Computed values

At the HSE06 level, tetragonal CaHgF4 in P4/mmm, #123 ((1+1) SL) shows a calculated VBM–CBM gap of 4.2 eV.
According to PET-OMat-S+D3(BJ) (machine-learned potential), tetragonal RbBaBi in P4/nmm, #129 has a B_0 of 14 GPa.